{"compound": "pristine (110) facet of InP", "system": "reaction Bi(CH3)3(g) → Bi(CH3)2* + CH3* (dissociative adsorption; Bi(CH3)2 goes to the P atom and CH3 to the In atom) at two bonded surface atoms (bare In and bare P), 1.47 nm² cell", "method": "r2SCAN+rVV10", "remark": "charges from the smooth valence density", "QTAIM charge on the reacting P atom at the transition state [e]": -0.92, "QTAIM charge on the reacting In atom at the transition state [e]": 0.95, "QTAIM charge on the reacting Bi atom at the transition state [e]": 1.11, "QTAIM charge on the reacting C atom at the transition state [e]": -0.41}